{"formula": "(Ga, V):ZrO2, antipolar orthorhombic Pbca, Ga/(all cations) = 9.38%, V/(all cations) = 9.38%", "case": "σ = 0, single SQS configuration, Zr26Ga3V3O64", "xc": "r2SCAN+rVV10", "effective coordination number of gallium": 5.5, "mean Ga bond length [Å]": 2.010, "effective coordination number of zirconium": 6.7, "mean Zr bond length [Å]": 2.140, "effective coordination number of vanadium": 4.3, "mean V bond length [Å]": 1.815}